crystal, space group, theory, remark, ΔE_mix vs. Pm Ni4GeSi3 and Pm Co4GeSi3 [meV per atom]
Ni3CoGeSi3, "Pm, monoclinic", LDA, doubtful: the cell and its end members may not have kept one structure, -13.1